First-principles data

Formula & Case & Theory & Remark & Initial-state zinc 1s core-electron binding energy minus its mean value in the film without defects [eV] & Initial-state Zn 1s core-level shift (CLS) from the same atom's binding energy in the pristine structure [eV] \\
\hline
low-density amorphous InGaZnO4 (5.24 g/cm³) & Zn atom (bonded to 4 O; 3.79 Å from the defect) at an O vacancy holding one H (charge -1; as H on metal; the missing O was bonded to 1 In and 2 Zn; nearest metals In at 1.7 Å, Zn at 1.8 Å, Zn at 1.9 Å, Zn at 2.5 Å and Zn at 3.2 Å) & DFT (r2SCAN) & not checked against measurements; a learned potential made the glass; metals trap two of the electrons, and in HSE06 such forms are almost never as stable as charge +1; without the cell's charged background, about 0.2 eV higher per unit of positive charge; with the core hole its sign may differ & -0.21 & 0.02 \\